optB88-vdW//r2SCAN+rVV10 run on bare W(110), reaction HfCp(NMe2)3 → C11H22HfN3* + H* (by C-H scission; HfCp(NMe2)3 = (cyclopentadienyl)tris(dimethylamido)hafnium) at a full inhibitor layer of benzaldehyde (bound by benzaldehyde → C7H5O* + ½ H2; 2.0 per nm²), less one molecule per cell,, 1.48 nm² cell (remark: not checked against measurements; an unconfirmed saddle) finished: transition-state energy (relative to the separated reactants) = -1.53 eV, activation barrier (from the adsorbed state) = 0.43 eV, shift of the transition-state energy by the inhibitor (inhibited less uninhibited surface, each at its best site) = 0.99 eV
rev-vdW-DF2//r2SCAN+rVV10 run on a-Si3N4 with 4.3 NH2/nm² and 4.3 NH/nm², reaction N-H* + HfCp(NMe2)3 → N-Hf(C5H5)(NMe2)2* + HNMe2 (HfCp(NMe2)3 = (cyclopentadienyl)tris(dimethylamido)hafnium) at a full inhibitor layer of butylamine (bound by BuNH2 → C4H11N*; 1.7 per nm²), 1.16 nm² supercell (remark: not checked against measurements; an unconfirmed saddle; its edge-sharing tetrahedra may be unusually reactive; one patch of a glass that a learned potential made; the slab has a lower form) finished: transition-state energy (relative to the separated reactants) = 0.27 eV, activation barrier (from the adsorbed state) = 1.22 eV, shift of the transition-state energy by the inhibitor (inhibited less uninhibited surface, each at its best site) = 0.58 eV
HSE06-D3(BJ)//r2SCAN+rVV10 run on amorphous SiO2 with 4.1 OH per nm², reaction [C4H7O2]* + Ru(EtCp)2 → EtCp* + [C4H7O2]Ru(EtCp) (Ru(EtCp)2 = bis(ethylcyclopentadienyl)ruthenium) at a full inhibitor layer of butanoic acid (bound by nPrCOOH + OH* → C4H7O2* + H2O; 3.4 per nm²), 1.45 nm² cell (remark: not checked against measurements; a higher saddle may lie on the way; from a constrained structure, not a true saddle; one patch of a glass that a learned potential made; the slab has a lower form) finished: transition-state energy (relative to the separated reactants) = 3.48 eV, activation barrier (from the adsorbed state) = 4.38 eV
r2SCAN+rVV10 run on Cu2O(100) surface bearing 5.6 bridging OH groups per nm², representing the native oxide of copper, reaction [C5H7O2]* + Ru(EtCp)2 → EtCp* + [C5H7O2]Ru(EtCp)* (Ru(EtCp)2 = bis(ethylcyclopentadienyl)ruthenium) at a full inhibitor layer of acetylacetone (enol) (bound by Hacac + OH* → C5H7O2* + H2O; 2.8 per nm²), 1.43 nm² supercell (remark: not checked against measurements; from a constrained structure, not a true saddle; the constraint may raise the top) finished: transition-state energy (relative to the separated reactants) = 2.73 eV, activation barrier (from the adsorbed state) = 3.38 eV